Q: What does PBE+D3(BJ) give for Hf3V2S10 in #164?
A: The density is 5.414 g cm⁻³, the average nearest-neighbor distance ⟨d_NN⟩ is 2.474 Å, the lattice parameter along the a axis is 3.479 Å, the cell length c is 28.02 Å and the average distance from the S site to its 3 nearest neighbors is 2.474 Å.

Task: estimate the PBE result for Sr2ZrPbO6 in #38.
Answer: density 6.197 g cm⁻³, average nearest-neighbor distance ⟨d_NN⟩ 2.186 Å, lattice parameter along the a axis 8.433 Å, b-axis length 5.985 Å, cell length c 6.049 Å and average distance from the Pb site to its 4 nearest neighbors 2.135 Å

Task: estimate the PBEsol result for dhcp elemental iron (remark: doubtful).
Answer: density 9.428 g cm⁻³, average nearest-neighbor distance ⟨d_NN⟩ 2.394 Å, lattice parameter along the a axis 2.416 Å, cell length c 7.780 Å and average distance from the Fe site to its 12 nearest neighbors 2.405 Å
Experimentally, Fe (α, bcc, Im-3m) has a density of 7.87 g/cm³ (298 K).

Q: What does PBE give for Mn3Rh2Al3 in #187?
A: The density is 6.130 g cm⁻³, the average nearest-neighbor distance ⟨d_NN⟩ is 2.514 Å, the lattice parameter along the a axis is 4.249 Å, the cell length c is 7.822 Å and the average distance from the Rh site to its 11 nearest neighbors is 2.661 Å.

Task: estimate the PBEsol result for Ga4SbP4As in #160.
Answer: density 4.467 g cm⁻³, average nearest-neighbor distance ⟨d_NN⟩ 2.394 Å, lattice parameter along the a axis 3.876 Å, cell length c 51.39 Å and average distance from the Sb site to its 4 nearest neighbors 2.735 Å

Q: What does PBE give for Zn2CdHgTe4 in #111?
A: The density is 6.017 g cm⁻³, the average nearest-neighbor distance ⟨d_NN⟩ is 2.738 Å, the lattice parameter along the a axis is 6.386 Å, the cell length c is 6.458 Å and the average distance from the Te site to its 4 nearest neighbors is 2.778 Å.

Q: What does rev-vdW-DF2 give for W3MoSe8 in #25?
A: The density is 8.598 g cm⁻³, the average nearest-neighbor distance ⟨d_NN⟩ is 2.544 Å, the lattice parameter along the a axis is 3.303 Å, the b-axis length is 13.07 Å, the cell length c is 5.721 Å and the average distance from the Se site to its 3 nearest neighbors is 2.544 Å.

Task: estimate the PBEsol result for LiPdGa2 in #225 (+1.6% equibiaxial strain in (001)).
Answer: density 7.356 g cm⁻³, average nearest-neighbor distance ⟨d_NN⟩ 2.647 Å, minimum first-shell coordination distance d_min of Pd 2.647 Å, longest Pd bond length in the first coordination shell 2.647 Å and out-of-plane strain ε_⊥ for the (001) orientation -2.248 %